DFT results

crystal, space group, method, result
magnesium zirconium nitride Mg2ZrN2, P-3m1, PET-OMAD-S (machine-learned potential), lowest optical phonon frequency at Γ (imaginary shown as negative) 171.4 cm⁻¹
TiSnS2Se2, Pm, rVV10, density of states within about 0.2 eV of the Fermi energy 0.245 states/eV per atom; VRH shear modulus G 14.92 GPa; isotropic Young's modulus in the Voigt–Reuss–Hill (VRH) scheme 38.64 GPa; isotropic Poisson ratio (VRH) 0.295
Hf4RhAu, P4/mmm, HSE06, density of states within about 0.2 eV of the Fermi energy 0.412 states/eV per atom
CuSi, Immm, AM05, mean atomic volume 13.7 A^3/atom